Relaxed structures from a DFT study of SiC (F-43m); in compression along [111]

They can include metastable forms, forms that only their symmetry keeps from distorting, and reference structures, such as a clean host or a free molecule. Many lattices were held, and may come from another functional.

The crystal (SiC), relaxed in r2SCAN with its compressive strain held at 0.8% and its other strains free:
{"group": "R3m", "cell": {"a": 3.081, "c": 7.483}, "sites": [["C", "3a", 0, 0, 0.2503], ["Si", "3a", 0, 0, 0.9997]]}

The crystal (SiC), relaxed in r2SCAN with its compressive strain held at 2% and its other strains free:
{"group": "R3m", "cell": {"a": 3.085, "c": 7.392}, "sites": [["C", "3a", 0, 0, 0.2508], ["Si", "3a", 0, 0, 0.9992]]}

The crystal (SiC), relaxed in r2SCAN with its compressive strain held at 4% and its other strains free:
{"group": "R3m", "cell": {"a": 3.092, "c": 7.241}, "sites": [["C", "3a", 0, 0, 0.2517], ["Si", "3a", 0, 0, 0.9983]]}

The crystal (SiC), relaxed in r2SCAN with its compressive strain held at 6% and its other strains free:
{"group": "R3m", "cell": {"a": 3.1, "c": 7.09}, "sites": [["C", "3a", 0, 0, 0.2529], ["Si", "3a", 0, 0, 0.9971]]}

The crystal (SiC), relaxed in r2SCAN with its compressive strain held at 8% and its other strains free:
{"group": "R3m", "cell": {"a": 3.109, "c": 6.939}, "sites": [["C", "3a", 0, 0, 0.2543], ["Si", "3a", 0, 0, 0.9957]]}

The crystal (SiC), relaxed in r2SCAN with its compressive strain held at 10% and its other strains free:
{"group": "R3m", "cell": {"a": 3.12, "c": 6.789}, "sites": [["C", "3a", 0, 0, 0.2559], ["Si", "3a", 0, 0, 0.9941]]}

The crystal (SiC), relaxed in r2SCAN with its compressive strain held at 12% and its other strains free:
{"group": "R3m", "cell": {"a": 3.132, "c": 6.638}, "sites": [["C", "3a", 0, 0, 0.2577], ["Si", "3a", 0, 0, 0.9923]]}

The crystal (SiC), relaxed in r2SCAN with its compressive strain held at 14% and its other strains free:
{"group": "R3m", "cell": {"a": 3.145, "c": 6.487}, "sites": [["C", "3a", 0, 0, 0.2598], ["Si", "3a", 0, 0, 0.9902]]}

The crystal (SiC), relaxed in r2SCAN with its compressive strain held at 16% and its other strains free:
{"group": "R3m", "cell": {"a": 3.161, "c": 6.336}, "sites": [["C", "3a", 0, 0, 0.2622], ["Si", "3a", 0, 0, 0.9878]]}

The crystal (SiC), relaxed in r2SCAN with its compressive strain held at 18% and its other strains free:
{"group": "R3m", "cell": {"a": 3.18, "c": 6.185}, "sites": [["C", "3a", 0, 0, 0.2651], ["Si", "3a", 0, 0, 0.9849]]}

The crystal (SiC), relaxed in r2SCAN with its compressive strain held at 20% and its other strains free:
{"group": "R3m", "cell": {"a": 3.2, "c": 6.034}, "sites": [["C", "3a", 0, 0, 0.2682], ["Si", "3a", 0, 0, 0.9818]]}

The crystal (SiC), relaxed in r2SCAN with its compressive strain held at 22% and its other strains free:
{"group": "R3m", "cell": {"a": 3.222, "c": 5.883}, "sites": [["C", "3a", 0, 0, 0.2718], ["Si", "3a", 0, 0, 0.9782]]}

The crystal (SiC), relaxed in r2SCAN with its compressive strain held at 26% and its other strains free:
{"group": "R3m", "cell": {"a": 3.281, "c": 5.582}, "sites": [["C", "3a", 0, 0, 0.2809], ["Si", "3a", 0, 0, 0.9691]]}

The crystal (SiC), relaxed in r2SCAN with its compressive strain held at 28% and its other strains free:
{"group": "R3m", "cell": {"a": 3.341, "c": 5.431}, "sites": [["C", "3a", 0, 0, 0.2869], ["Si", "3a", 0, 0, 0.9631]]}

The crystal (SiC), relaxed in r2SCAN with its compressive strain held at 24% and its other strains free:
{"group": "R3m", "cell": {"a": 3.25, "c": 5.733}, "sites": [["C", "3a", 0, 0, 0.2761], ["Si", "3a", 0, 0, 0.9739]]}

The crystal (SiC), relaxed in PBEsol with its compressive strain held at 0.8% and its other strains free:
{"group": "R3m", "cell": {"a": 3.085, "c": 7.49}, "sites": [["C", "3a", 0, 0, 0.2503], ["Si", "3a", 0, 0, 0.9997]]}

The crystal (SiC), relaxed in PBEsol with its compressive strain held at 2% and its other strains free:
{"group": "R3m", "cell": {"a": 3.089, "c": 7.4}, "sites": [["C", "3a", 0, 0, 0.2509], ["Si", "3a", 0, 0, 0.9991]]}

The crystal (SiC), relaxed in PBEsol with its compressive strain held at 4% and its other strains free:
{"group": "R3m", "cell": {"a": 3.096, "c": 7.249}, "sites": [["C", "3a", 0, 0, 0.2519], ["Si", "3a", 0, 0, 0.9981]]}

The crystal (SiC), relaxed in PBEsol with its compressive strain held at 6% and its other strains free:
{"group": "R3m", "cell": {"a": 3.106, "c": 7.098}, "sites": [["C", "3a", 0, 0, 0.2532], ["Si", "3a", 0, 0, 0.9968]]}

The crystal (SiC), relaxed in PBEsol with its compressive strain held at 8% and its other strains free:
{"group": "R3m", "cell": {"a": 3.116, "c": 6.947}, "sites": [["C", "3a", 0, 0, 0.2547], ["Si", "3a", 0, 0, 0.9953]]}

The crystal (SiC), relaxed in PBEsol with its compressive strain held at 10% and its other strains free:
{"group": "R3m", "cell": {"a": 3.127, "c": 6.796}, "sites": [["C", "3a", 0, 0, 0.2564], ["Si", "3a", 0, 0, 0.9936]]}

The crystal (SiC), relaxed in PBEsol with its compressive strain held at 12% and its other strains free:
{"group": "R3m", "cell": {"a": 3.14, "c": 6.645}, "sites": [["C", "3a", 0, 0, 0.2584], ["Si", "3a", 0, 0, 0.9916]]}

The crystal (SiC), relaxed in PBEsol with its compressive strain held at 14% and its other strains free:
{"group": "R3m", "cell": {"a": 3.156, "c": 6.494}, "sites": [["C", "3a", 0, 0, 0.2609], ["Si", "3a", 0, 0, 0.9891]]}

The crystal (SiC), relaxed in PBEsol with its compressive strain held at 16% and its other strains free:
{"group": "R3m", "cell": {"a": 3.173, "c": 6.343}, "sites": [["C", "3a", 0, 0, 0.2636], ["Si", "3a", 0, 0, 0.9864]]}

The crystal (SiC), relaxed in PBEsol with its compressive strain held at 18% and its other strains free:
{"group": "R3m", "cell": {"a": 3.191, "c": 6.192}, "sites": [["C", "3a", 0, 0, 0.2667], ["Si", "3a", 0, 0, 0.9833]]}

The crystal (SiC), relaxed in PBEsol with its compressive strain held at 20% and its other strains free:
{"group": "R3m", "cell": {"a": 3.212, "c": 6.041}, "sites": [["C", "3a", 0, 0, 0.2702], ["Si", "3a", 0, 0, 0.9798]]}

The crystal (SiC), relaxed in PBEsol with its compressive strain held at 22% and its other strains free:
{"group": "R3m", "cell": {"a": 3.235, "c": 5.89}, "sites": [["C", "3a", 0, 0, 0.2742], ["Si", "3a", 0, 0, 0.9758]]}

The crystal (SiC), relaxed in PBEsol with its compressive strain held at 26% and its other strains free:
{"group": "R3m", "cell": {"a": 3.293, "c": 5.588}, "sites": [["C", "3a", 0, 0, 0.284], ["Si", "3a", 0, 0, 0.966]]}

The crystal (SiC), relaxed in PBEsol with its compressive strain held at 24% and its other strains free:
{"group": "R3m", "cell": {"a": 3.262, "c": 5.739}, "sites": [["C", "3a", 0, 0, 0.2788], ["Si", "3a", 0, 0, 0.9712]]}

The crystal (SiC), relaxed in RPBE with its compressive strain held at 0.8% and its other strains free:
{"group": "R3m", "cell": {"a": 3.113, "c": 7.558}, "sites": [["C", "3a", 0, 0, 0.2503], ["Si", "3a", 0, 0, 0.9997]]}

The crystal (SiC), relaxed in RPBE with its compressive strain held at 2% and its other strains free:
{"group": "R3m", "cell": {"a": 3.116, "c": 7.466}, "sites": [["C", "3a", 0, 0, 0.2508], ["Si", "3a", 0, 0, 0.9992]]}

The crystal (SiC), relaxed in RPBE with its compressive strain held at 4% and its other strains free:
{"group": "R3m", "cell": {"a": 3.123, "c": 7.314}, "sites": [["C", "3a", 0, 0, 0.2518], ["Si", "3a", 0, 0, 0.9982]]}

The crystal (SiC), relaxed in RPBE with its compressive strain held at 6% and its other strains free:
{"group": "R3m", "cell": {"a": 3.131, "c": 7.162}, "sites": [["C", "3a", 0, 0, 0.253], ["Si", "3a", 0, 0, 0.997]]}

The crystal (SiC), relaxed in RPBE with its compressive strain held at 8% and its other strains free:
{"group": "R3m", "cell": {"a": 3.141, "c": 7.009}, "sites": [["C", "3a", 0, 0, 0.2544], ["Si", "3a", 0, 0, 0.9956]]}

The crystal (SiC), relaxed in RPBE with its compressive strain held at 10% and its other strains free:
{"group": "R3m", "cell": {"a": 3.152, "c": 6.857}, "sites": [["C", "3a", 0, 0, 0.256], ["Si", "3a", 0, 0, 0.994]]}

The crystal (SiC), relaxed in RPBE with its compressive strain held at 12% and its other strains free:
{"group": "R3m", "cell": {"a": 3.165, "c": 6.705}, "sites": [["C", "3a", 0, 0, 0.2579], ["Si", "3a", 0, 0, 0.9921]]}

The crystal (SiC), relaxed in RPBE with its compressive strain held at 14% and its other strains free:
{"group": "R3m", "cell": {"a": 3.179, "c": 6.552}, "sites": [["C", "3a", 0, 0, 0.2601], ["Si", "3a", 0, 0, 0.9899]]}

The crystal (SiC), relaxed in RPBE with its compressive strain held at 16% and its other strains free:
{"group": "R3m", "cell": {"a": 3.196, "c": 6.4}, "sites": [["C", "3a", 0, 0, 0.2628], ["Si", "3a", 0, 0, 0.9872]]}

The crystal (SiC), relaxed in RPBE with its compressive strain held at 18% and its other strains free:
{"group": "R3m", "cell": {"a": 3.214, "c": 6.247}, "sites": [["C", "3a", 0, 0, 0.2657], ["Si", "3a", 0, 0, 0.9843]]}

The crystal (SiC), relaxed in RPBE with its compressive strain held at 20% and its other strains free:
{"group": "R3m", "cell": {"a": 3.235, "c": 6.095}, "sites": [["C", "3a", 0, 0, 0.269], ["Si", "3a", 0, 0, 0.981]]}

The crystal (SiC), relaxed in RPBE with its compressive strain held at 22% and its other strains free:
{"group": "R3m", "cell": {"a": 3.258, "c": 5.943}, "sites": [["C", "3a", 0, 0, 0.273], ["Si", "3a", 0, 0, 0.977]]}

The crystal (SiC), relaxed in RPBE with its compressive strain held at 26% and its other strains free:
{"group": "R3m", "cell": {"a": 3.317, "c": 5.638}, "sites": [["C", "3a", 0, 0, 0.2823], ["Si", "3a", 0, 0, 0.9677]]}

The crystal (SiC), relaxed in RPBE with its compressive strain held at 24% and its other strains free:
{"group": "R3m", "cell": {"a": 3.286, "c": 5.79}, "sites": [["C", "3a", 0, 0, 0.2774], ["Si", "3a", 0, 0, 0.9726]]}

The crystal (SiC), relaxed in RPBE with its compressive strain held at 28% and its other strains free:
{"group": "R3m", "cell": {"a": 3.381, "c": 5.486}, "sites": [["C", "3a", 0, 0, 0.2884], ["Si", "3a", 0, 0, 0.9616]]}
